Compound & Symmetry & System & Functional & Remark & Result \\
\hline
amorphous In-Ga-Zn oxide (In:Ga:Zn = 10:1:1) & - & O atom (bonded to 3 In; 3.38 Å from the defect) at an O vacancy (charge +2; the missing O was bonded to 4 In; nearest metals In at 2.1 Å, In at 2.4 Å, In at 2.4 Å, In at 2.7 Å and In at 3.6 Å) & LAK on r2SCAN geometries & such values missed their lab check; a learned potential made the glass & electric quadrupole coupling constant C_Q of the O-17 nucleus 5.22 MHz \\
gas-phase protolysis Co(tmeda)Cl2 + HN(CH3)2 → Co(N(CH3)2)(tmeda)Cl + HCl & - & tmeda: tetramethylethylenediamine & collision-limit rate theory on ωB97M-V//ωB97X-D3(BJ) & this method missed its lab check on rates; no saddle was found, and the real rate may be far lower & base-10 logarithm of an upper bound on the probability of reaction per collision (100 °C, high-pressure limit) -19.9; base-10 logarithm of an upper bound on the probability of reaction per collision (200 °C, high-pressure limit) -16.0; base-10 logarithm of an upper bound on the probability of reaction per collision (300 °C, high-pressure limit) -13.4; base-10 logarithm of an upper bound on the probability of reaction per collision (400 °C, high-pressure limit) -11.6 \\
clean InAs(110) surface & - & surface In atom (bonded to 3 As, and to S of the adsorbate; 0.2 Å below the adsorbate-free surface's top heavy atom) beside the adsorbed product of the step H2S → SH* + H* (H2S dissociates at a bond to H), at a coverage of 0.64/nm² & HSE06 ΔSCF on r2SCAN+rVV10 geometries & its lab check passed, but had no case like this; its calibration, in a metal, may not carry over; the product may have lower forms & In 3d5/2 BE (vs. E_vac of the adsorbate-free surface, one-point calibration to experiment) 448.93 eV \\
amorphous ternary oxide containing gallium and zinc in a mole ratio of 1 to 1 & - & H atom (of a hydroxyl; nearest O at 0.970 and 2.19 Å; its O has Zn at 1.89 Å (which has 4 O), Zn at 1.98 Å (4 O)) at interstitial H (charge -1; as a hydroxyl; nearest metals Zn at 2.4 Å, Zn at 2.4 Å, Zn at 2.6 Å, Zn at 2.7 Å and Zn at 3.2 Å) & LAK on r2SCAN geometries & such values missed their lab check, which had only other elements; a learned potential made the glass; metals trap two of the electrons; includes a lasting rearrangement of the glass & ²H QCC (C_Q) 0.286 MHz; EFG asymmetry parameter η 0.04 \\
amorphous Ga-Zn oxide (Ga:Zn = 2:1) & - & Ga atom (bonded to 4 O; 2.69 Å from the defect) at an O vacancy with one H 2.3 Å away (charge -1; as H on metal; the missing O was bonded to 2 Ga and 1 Zn; the metals nearest to the vacant site are Zn at 1.2 Å, Ga at 1.7 Å, Ga at 2.5 Å, Ga at 3.0 Å and Ga at 3.1 Å) & r2SCAN & such values missed their lab check; a learned potential made the glass; metals trap two of the electrons & ⁷¹Ga quadrupole coupling constant (C_Q) -16.0 MHz; EFG asymmetry parameter η 0.77 \\
gas-phase oxidative addition Rh(EtCp) + SiH2Cl2 → RhH(SiHCl2)(EtCp) & - & - & r2SCAN-D4//ωB97X-D3(BJ) & the same calculation in ωB97M-V missed its lab check on transition metals' reaction enthalpies; a species has a lower, rearranged form; an atom bridges the metal and another atom in the product & ΔH of reaction at 298 K -258.7 kJ mol⁻¹ \\
aqueous cleavage of the Si-Si bond of SiH2-SiH2 in the ring SiH2(SiH2)4 (a cluster model of amorphous silicon) by HF & - & explicit solvation by 3 extra waters, 1 molar etchant, direct channel, not via an adduct & r2SCAN-D4/SMD//B3LYP-D4 & this method missed its lab check & overall free-energy barrier ΔG‡ (25 °C, largest climb from the reactants or any earlier minimum) 102.7 kJ mol⁻¹; log₁₀(k_TST/s⁻¹) per bond (25 °C, [etchant] = 1 M) -5.2 \\
N replacing O near the interface of an amorphous SiO2 layer on amorphous InGaZnO4 & - & distance to interface 1 = 5.5 Å, in a-SiO2, Si coordination number 2 & HSE06 & one site in one model; not converged with the cell's size; this method missed its lab check; includes rebonding & mass-weighted displacement ΔQ between charge states +2 and 0 13.0 amu^½ Å \\
fivefold site of GaF3(01-12) & - & ligand transfer F* + SiCl4 → Cl* + SiFCl3, which hands Cl to a top Ga atom (originally bonded to 5 F; already with 2 Cl in place of as many F), A = 2.01 nm² per surface cell & RPBE//r2SCAN+rVV10 & r2SCAN+rVV10 missed its lab check on barriers; a higher saddle may lie on the way; other bonds change too & activation energy from an intermediate 0.89 eV; relative energy of the transition state, with the separated reactants as zero 1.15 eV; Ea,rev (from the adsorbed products) 0.94 eV; highest overall barrier between any state and a later state, with the desorption step counted 1.15 eV \\
bare Ta(110) & - & ordered monolayer of the alkyne C6H10 (R-C≡CH → RCC* + ½ H2, R = butyl), 3.72 molecules per nm², 2 per cell & rev-vdW-DF2 & this kind of calculation missed its lab check; such tilts were far too large & avg. tail tilt vs. surface normal 48 ° \\
reaction Ir(CH2CHCHCH2)Cp(g) + 10 H2O(g) → Ir(s) + CH2CHCHCH2(g) + 5 CO2(g) + 25/2 H2(g) & - & - & CCSD(T) with measured sublimation enthalpies & - & enthalpy of reaction at 298 K 3.52 eV \\
low-cristobalite SiO2 (101) facet terminated by single silanols at 4.9/nm² & - & N atom (in C7H12HfN; bonded to 2 C and Hf; accepting an H bond from O) of the adsorbed product of the step O-Hf(C5H5)(NMe2)2* + H2 → O-HfH(C5H5)(NMe2)* + HNMe2 (earlier: HfCp(NMe2)3 binds at O-H and loses NMe2 as HNMe2), at a coverage of 0.61/nm² & PBEsol ΔSCF on r2SCAN+rVV10 geometries & not checked against measurements; the product may have lower forms & nitrogen 1s core-electron binding-energy shift relative to N bonded to 2 C and Hf in gaseous HfCp(NMe2)3, averaged over 3 such atoms 0.84 eV \\
product complex for the gas-phase ligand-exchange reaction MoF5 + SiH2Cl2 → MoHF4 + SiHCl2F & - & doublet spin state & r2SCAN-D4//ωB97X-D3(BJ) & not checked against measurements & enthalpy relative to the separated reactants at 298 K -65.1 kJ mol⁻¹ \\
H/Ru(0001) (1 ML, fcc hollow) & - & surface Ru atom (bonded to 2 H and 9 Ru, and to N of the adsorbate; 0.1 Å above the adsorbate-free surface's top heavy atom; one of 2 alike) beside intact adsorbed Al(NMe2)3, at a coverage of 0.99/nm² & PBEsol ΔSCF on r2SCAN+rVV10 geometries & its lab check passed, but had no case like this; a bond of the surface opens & Ru 3d5/2 core-level binding energy (CLBE, Fermi-level reference, aligned to one measured peak) 279.89 eV; EB(Ru 3d5/2) − EB(substrate Ru 3d5/2) -0.10 eV \\
4H-SiC & P63mc & N on C's site next to P on Si's site, 4H polytype, charge 0, Cs symmetry, local vibrational mode: the 3rd highest of 3, mostly of atoms other than the defect's P and N, in a phonon gap & HSE06 at r2SCAN's lattice & its lab check passed, but had no case like this & harmonic wavenumber ν̃ 687 cm-1 \\
a single Ti adatom on Al(100) & - & - & r2SCAN+rVV10 in VASP & this method missed its lab check on barriers; functionals disagree on its spin & adatom migration barrier for hopping in the most favorable direction 0.953 eV \\